Calculated properties

Q: What does one-shot HSE06 on r²SCAN+rVV10 orbitals and geometries give for an isolated slab with 6 metal-atom layers built from bulk P42/nmc Hf0.5Zr0.5O2 in the (001) orientation (indexed on a 3.6 × 3.6 × 5.2 Å cell, Hf and Zr in alternate planes, with 1 × (O added as a peroxide) on each face per 26 Å² cell) (remark: not checked against measurements)?
A: The surface energy γ (mean of both faces, relative to the crystal and free O2 at 0 K) is 1.45 J m⁻², the ΔE vs. bulk m-phase (P21/c) and free O2 at 0 K is 512.5 meV per cation, the polymorph energy of the bulk from which the slab was cut, measured from the monoclinic (P21/c) bulk is 125.5 meV per cation, the adsorption energy per O atom as peroxide, relative to the bare film and O2 (negative if favorable) is 0.246 eV and the ionization potential change ΔI compared with the bare slab (bulk valence band top to vacuum level, both faces averaged) is -0.01 eV.

Task: estimate the HSE06 on r²SCAN+rVV10 geometries result for an isolated slab with 7 metal-atom layers built from bulk P42/nmc ZrO2 in the (112) orientation (indexed on a 3.6 × 3.6 × 5.2 Å cell, bare) (remark: not checked against measurements).
Answer: surface energy γ (mean of both faces) 1.54 J m⁻², energy with respect to the bulk monoclinic (P21/c) phase 602.7 meV per cation, polymorph energy of the bulk from which the slab was cut, measured from the monoclinic (P21/c) bulk 95.3 meV per cation and absolute difference in E_vac between the top and bottom surfaces 0.00 eV

Task: estimate the r²SCAN+rVV10 result for a free-standing (101) film of 8 cation layers cut from polar orthorhombic (Pca21) HfO2 (polar axis c, with 1 × (F⁻ added on the positive face and O replaced by F on the negative face) per 36 Å² cell) (remark: not checked against measurements).
Answer: surface energy γ (mean of both faces, relative to the crystal and free HF and H2O at 0 K) 1.38 J m⁻², energy with respect to the bulk monoclinic (P21/c) phase and isolated HF and H2O molecules at 0 K 435.3 meV per cation, polymorph energy of the bulk from which the slab was cut, measured from the monoclinic (P21/c) bulk 44.8 meV per cation, ΔE per added surface charge pair vs. the bare slab (HF consumed, H2O released, ΔE < 0 is favorable) -4.518 eV, vacuum level (VL) offset of the +P face with respect to the −P face -0.61 eV and ionization potential change ΔI compared with the bare slab (bulk valence band top to vacuum level, both faces averaged) 0.60 eV